{"compound": "Cu_6 on single-layer MoS₂", "system": "lowest-energy flat-lying configuration", "method": "r2SCAN+rVV10", "shortest Cu-Cu internuclear distance in the cluster [Å]": 2.37, "nearest-neighbour distance to surface S [Å]": 2.21, "cluster net charge from Bader analysis [e]": 0.77, "cluster net spin magnetic moment from Hirshfeld analysis [μB]": 0.0, "binding energy of the cluster to the surface, relative to the free cluster in the same frozen geometry (positive if bound) [eV]": 3.67}
{"compound": "3-atom copper cluster adsorbed on the hydrogen-passivated Si₀.₅Ge₀.₅(100)-(2×1) surface (one H on every dimer atom)", "system": "most stable isomer not lying flat on the surface", "method": "r2SCAN+rVV10", "shortest Cu-Cu internuclear distance in the cluster [Å]": 2.31, "nearest-neighbour distance to surface H [Å]": 1.64, "cluster net charge from Bader analysis [e]": -0.03, "cluster net spin magnetic moment from Hirshfeld analysis [μB]": 0.3, "binding energy of the cluster to the surface, relative to the free cluster in the same frozen geometry (positive if bound) [eV]": 3.62}
{"compound": "copper cluster (n = 5) on a bare RuAl(110) substrate", "system": "lowest-energy flat-lying configuration", "method": "DFT-PBEsol", "shortest Cu-Cu internuclear distance in the cluster [Å]": 2.45, "nearest-neighbour distance to surface Al [Å]": 2.36, "cluster net charge from Bader analysis [e]": -0.90, "cluster net spin magnetic moment from Hirshfeld analysis [μB]": 0.0, "binding energy of the cluster to the surface, relative to the free cluster in the same frozen geometry (positive if bound) [eV]": 10.27}
{"compound": "Cu4 cluster adsorbed on clean alpha-Al₂O₃(0001)", "system": "lowest-energy flat-lying configuration", "method": "r2SCAN+rVV10", "remark": "the flat form isn't level", "shortest Cu-Cu internuclear distance in the cluster [Å]": 2.33, "nearest-neighbour distance to surface O [Å]": 2.10, "cluster net charge from Bader analysis [e]": -0.01, "cluster net spin magnetic moment from Hirshfeld analysis [μB]": 0.0, "binding energy of the cluster to the surface, relative to the free cluster in the same frozen geometry (positive if bound) [eV]": 4.52}
{"compound": "copper cluster containing 3 atoms on alpha-cristobalite SiO₂(101), single silanol density 4.9 per nm²", "system": "lowest-energy flat-lying configuration", "method": "r2SCAN+rVV10", "remark": "may include a change of the surface itself", "shortest Cu-Cu internuclear distance in the cluster [Å]": 2.24, "nearest-neighbour distance to surface O [Å]": 1.99, "cluster net charge from Bader analysis [e]": 0.10, "cluster net spin magnetic moment from Hirshfeld analysis [μB]": 0.7, "binding energy of the cluster to the surface, relative to the free cluster in the same frozen geometry (positive if bound) [eV]": 1.74}
{"compound": "Cu_2 on Si(111) terminated with 1 ML CH₃, counted as one CH₃ per top Si atom", "system": "most stable isomer not lying flat on the surface", "method": "r2SCAN+rVV10", "remark": "may include a change of the surface itself", "shortest Cu-Cu internuclear distance in the cluster [Å]": 2.19, "nearest-neighbour distance to surface H [Å]": 1.88, "cluster net charge from Bader analysis [e]": -0.01, "cluster net spin magnetic moment from Hirshfeld analysis [μB]": 0.0, "binding energy of the cluster to the surface, relative to the free cluster in the same frozen geometry (positive if bound) [eV]": 0.77}
{"compound": "adsorbed Cu cluster of size n = 4 on Ru(0001)", "system": "most stable isomer not lying flat on the surface", "method": "r2SCAN+rVV10", "remark": "the program warned about an electronic state", "shortest Cu-Cu internuclear distance in the cluster [Å]": 2.36, "nearest-neighbour distance to surface Ru [Å]": 2.55, "cluster net charge from Bader analysis [e]": 0.15, "cluster net spin magnetic moment from Hirshfeld analysis [μB]": 0.0, "binding energy of the cluster to the surface, relative to the free cluster in the same frozen geometry (positive if bound) [eV]": 8.55}
{"compound": "Cu_4 on single-layer WS₂", "system": "most stable isomer not lying flat on the surface", "method": "r2SCAN+rVV10", "shortest Cu-Cu internuclear distance in the cluster [Å]": 2.24, "nearest-neighbour distance to surface S [Å]": 2.12, "cluster net charge from Bader analysis [e]": 0.44, "cluster net spin magnetic moment from Hirshfeld analysis [μB]": 0.0, "binding energy of the cluster to the surface, relative to the free cluster in the same frozen geometry (positive if bound) [eV]": 2.58}
{"compound": "graphene with an adsorbed Cu_6 cluster", "system": "lowest-energy flat-lying configuration", "method": "r2SCAN+rVV10", "remark": "the flat form may be barely stable, or a saddle; the flat form isn't level", "shortest Cu-Cu internuclear distance in the cluster [Å]": 2.33, "nearest-neighbour distance to surface C [Å]": 2.17, "cluster net charge from Bader analysis [e]": 0.30, "cluster net spin magnetic moment from Hirshfeld analysis [μB]": 0.0, "binding energy of the cluster to the surface, relative to the free cluster in the same frozen geometry (positive if bound) [eV]": 1.78}
{"compound": "5-atom Cu nucleus on Cu(100) (homoepitaxy)", "system": "most stable isomer not lying flat on the surface", "method": "r2SCAN+rVV10", "shortest Cu-Cu internuclear distance in the cluster [Å]": 2.38, "nearest-neighbour distance to surface Cu [Å]": 2.43, "cluster net charge from Bader analysis [e]": -0.02, "cluster net spin magnetic moment from Hirshfeld analysis [μB]": 0.0, "binding energy of the cluster to the surface, relative to the free cluster in the same frozen geometry (positive if bound) [eV]": 9.51}
{"compound": "Cu_3 cluster on the bare WC(0001) surface with W as the outermost layer", "system": "lowest-energy flat-lying configuration", "method": "r2SCAN+rVV10", "shortest Cu-Cu internuclear distance in the cluster [Å]": 2.53, "nearest-neighbour distance to surface W [Å]": 2.44, "cluster net charge from Bader analysis [e]": -0.72, "cluster net spin magnetic moment from Hirshfeld analysis [μB]": 0.0, "binding energy of the cluster to the surface, relative to the free cluster in the same frozen geometry (positive if bound) [eV]": 8.30}
{"compound": "a 6-atom Cu cluster on monolayer h-BN", "system": "lowest heaped or upright form", "method": "r2SCAN+rVV10", "shortest Cu-Cu internuclear distance in the cluster [Å]": 2.29, "nearest-neighbour distance to surface N [Å]": 2.03, "cluster net charge from Bader analysis [e]": 0.04, "cluster net spin magnetic moment from Hirshfeld analysis [μB]": 0.0, "binding energy of the cluster to the surface, relative to the free cluster in the same frozen geometry (positive if bound) [eV]": 1.44}